Simulation summary

HSE06 gives BiO3Sr (R3, no. 146) a theoretical band gap of 3.17 eV. PBEsol gives GaAl3As3P (R3m) a theoretical band gap of 1.20 eV. HSE06 gives MoNbSi6Ta (P2, no. 3) a theoretical band gap of 0.00 eV. r2SCAN+SOC predicts that C2NbV (P-6m2, no. 187) has a theoretical band gap of 0.00 eV. HSE06 gives AgC2SnZr4 (P-6m2, no. 187) a theoretical band gap of 0.00 eV. LDA gives Ga2O6SbSc (Pcc2, no. 27) a theoretical band gap of 2.22 eV. evGW0@r2SCAN predicts that Si3Sn (P-4m2, no. 115) has a theoretical band gap of 0.78 eV. HSE12s predicts that Mg3Zn2Te5 (I-4m2) has a theoretical band gap of 2.67 eV. rVV10 predicts that AsCa2PS6 (R3, no. 146) (+0.5% biaxial strain in the (0001) plane) has a theoretical band gap of 2.09 eV. HSE06 gives Ta5V2 (R-3m, no. 166) a theoretical band gap of 0.00 eV. DD-r2SCANH predicts that ThTl2F6 (P-62m) has a theoretical band gap of 6.12 eV. vdW-DF2 predicts that Ag2PbSe2 (P-3m1, no. 164) has a theoretical band gap of 0.44 eV.